## wurtzite GaN (P63mc), interstitial Ga, net spin 1 μB at charge +2 and 0 μB at charge +1
r²SCAN results
remark: one vibration describes it poorly; such values missed their lab check
Huang–Rhys S of the final charge state +2 after a vertical transition at the geometry of charge state +1: 41
effective phonon energy ħΩ in charge state +2, along the +2/+1 configuration coordinate: 20 meV
Huang–Rhys S of the final charge state +1 after a vertical transition at the geometry of charge state +2: 34
effective phonon energy ħΩ in charge state +1, along the +2/+1 configuration coordinate: 19 meV
emission linewidth at 0 K for hole capture by the +1 charge state: 0.34 eV

## monoclinic ZrO2 (P21/c, #14), Cr replacing Zr (Cr_Zr), spin state with total moment 3 μB for defect charge -1 and 4 μB for defect charge -2
DD-r²SCAN results
remark: one vibration describes it poorly; such values missed their lab check
Huang–Rhys S of the final charge state -1 after a vertical transition at the geometry of charge state -2: 56
effective phonon energy ħΩ in charge state -1, along the -1/-2 configuration coordinate: 36 meV
Huang–Rhys S of the final charge state -2 after a vertical transition at the geometry of charge state -1: 48
effective phonon energy ħΩ in charge state -2, along the -1/-2 configuration coordinate: 22 meV

## α-quartz SiO2, Mg–Sn defect pair (Mg_Si–Sn_Si), spin state with total moment 0 μB for defect charge 0 and 1 μB for defect charge -1
r²SCAN results
remark: it has rearranged away from the named sites; a lower electronic state was found; one vibration describes it poorly; such values missed their lab check
Huang–Rhys S of the final charge state 0 after a vertical transition at the geometry of charge state -1: 74
effective phonon energy ħΩ in charge state 0, along the 0/-1 configuration coordinate: 26 meV
Huang–Rhys S of the final charge state -1 after a vertical transition at the geometry of charge state 0: 180
effective phonon energy ħΩ in charge state -1, along the 0/-1 configuration coordinate: 19 meV
emission bandwidth at 0 K for electron capture by a center of charge 0: 0.56 eV

## bixbyite In2O3 (Ia-3), S on O's site, net spin 0 μB at charge +6 and 1 μB at charge +5
HISS results
remark: it has rearranged away from the named sites; the same atoms are lower as another defect; one charge is never the lowest (negative U); an unsure charge correction; one vibration describes it poorly; such values missed their lab check
Huang–Rhys S of the final charge state +6 after a vertical transition at the geometry of charge state +5: 52
effective phonon energy ħΩ in charge state +6, along the +6/+5 configuration coordinate: 73 meV
effective phonon energy ħΩ in charge state +5, along the +6/+5 configuration coordinate: 30 meV

## monoclinic HfO2 (P21/c), Al on Hf's site next to interstitial H, net spin 1 μB at charge -1 and 0 μB at charge -2, in a metastable form at charge -1
r²SCAN results
remark: one charge is never the lowest (negative U); it has rearranged away from the named sites; one vibration describes it poorly; such values missed their lab check
Huang–Rhys S of the final charge state -1 after a vertical transition at the geometry of charge state -2: 46
effective phonon energy ħΩ in charge state -1, along the -1/-2 configuration coordinate: 28 meV
Huang–Rhys S of the final charge state -2 after a vertical transition at the geometry of charge state -1: 45
effective phonon energy ħΩ in charge state -2, along the -1/-2 configuration coordinate: 38 meV

## α-Al2O3 (R-3c), S on O's site, net spin 1 μB at charge +3 and 0 μB at charge +2, in a metastable form at charge +2
r²SCAN results
remark: it has rearranged away from the named sites; one charge is never the lowest (negative U); one vibration describes it poorly; such values missed their lab check
Huang–Rhys S of the final charge state +3 after a vertical transition at the geometry of charge state +2: 46
effective phonon energy ħΩ in charge state +3, along the +3/+2 configuration coordinate: 26 meV
Huang–Rhys S of the final charge state +2 after a vertical transition at the geometry of charge state +3: 73
effective phonon energy ħΩ in charge state +2, along the +3/+2 configuration coordinate: 34 meV
emission bandwidth at 0 K for electron capture by a center of charge +3: 0.65 eV

## diamond cubic Si, interstitial As (As_i), spin state with total moment 1 μB for defect charge 0 and 0 μB for defect charge -1
r²SCAN results
remark: one vibration describes it poorly; such values missed their lab check
Huang–Rhys S of the final charge state 0 after a vertical transition at the geometry of charge state -1: 11
effective phonon energy ħΩ in charge state 0, along the 0/-1 configuration coordinate: 9 meV
Huang–Rhys S of the final charge state -1 after a vertical transition at the geometry of charge state 0: 11
effective phonon energy ħΩ in charge state -1, along the 0/-1 configuration coordinate: 10 meV

## β-Si3N4 (P63/m, #176), C–H defect pair (C_Si–H_i), spin state with total moment 0 μB for defect charge -1 and 1 μB for defect charge -2
DD-r²SCAN results
remark: it has rearranged away from the named sites; one charge is never the lowest (negative U); one vibration describes it poorly; such values missed their lab check
Huang–Rhys S of the final charge state -1 after a vertical transition at the geometry of charge state -2: 22
effective phonon energy ħΩ in charge state -1, along the -1/-2 configuration coordinate: 90 meV
effective phonon energy ħΩ in charge state -2, along the -1/-2 configuration coordinate: 48 meV
emission linewidth at 0 K for hole capture by the -2 charge state: 0.53 eV

## InGaZnO4 (P2/m, #10), P replacing O (P_O), cations ordered, O site, first shell of 3 In + 1 Zn with mean distance 2.12 Å, m_tot = 0 μB at q = +7 and 1 μB at q = +6, metastable (not lowest-energy) state at q = +7
HISS results
remark: it has rearranged away from the named sites; one charge is never the lowest (negative U); an unsure charge correction; one vibration describes it poorly; from an extrapolated curve; such values missed their lab check
Huang–Rhys S of the final charge state +6 after a vertical transition at the geometry of charge state +7: 89

## zircon-type HfSiO4, P replacing Si (P_Si), spin state with total moment 1 μB for defect charge -4 and 0 μB for defect charge -5
r²SCAN results
remark: it has rearranged away from the named sites; one charge is never the lowest (negative U); an unsure charge correction; one vibration describes it poorly; such values missed their lab check
Huang–Rhys S of the final charge state -4 after a vertical transition at the geometry of charge state -5: 32
effective phonon energy ħΩ in charge state -4, along the -4/-5 configuration coordinate: 51 meV
Huang–Rhys S of the final charge state -5 after a vertical transition at the geometry of charge state -4: 49
effective phonon energy ħΩ in charge state -5, along the -4/-5 configuration coordinate: 28 meV
emission linewidth at 0 K for hole capture by the -5 charge state: 0.48 eV

## 4H-SiC, P–H defect pair (P_Si–H_i), k-type Si site, M = 0 μB (q = +2), M = 1 μB (q = +1), metastable structure at q = +1
r²SCAN results
remark: one charge is never the lowest (negative U); it has rearranged away from the named sites; the pair isn't bound at some charges; one vibration describes it poorly; such values missed their lab check
Huang–Rhys S of the final charge state +2 after a vertical transition at the geometry of charge state +1: 13
effective phonon energy ħΩ in charge state +2, along the +2/+1 configuration coordinate: 54 meV
effective phonon energy ħΩ in charge state +1, along the +2/+1 configuration coordinate: 60 meV
emission linewidth at 0 K for hole capture by the +1 charge state: 0.33 eV